First-principles data

At the r²SCAN+rVV10 with HSE06 band edges level, antimony replacing tin in stannite-type CdCu2SnTe4 (in the growth environment that most promotes this defect) shows a formation energy with Fermi level at valence band top (charge +1) of 0.40 eV, a formation energy with Fermi level at valence band top (charge 0) of 0.76 eV and a formation energy with Fermi level at valence band top (charge -1) of 1.52 eV.
At the r²SCAN with HSE06 band edges level, phosphorus replacing silicon in orthorhombic Ag2S4SiSr (space group I222, no. 23) (in the growth environment that most promotes this defect) (remark: further charges may be stable) shows a formation energy with Fermi level at valence band top (charge +1) of 0.54 eV and a formation energy with Fermi level at valence band top (charge -1) of 2.41 eV.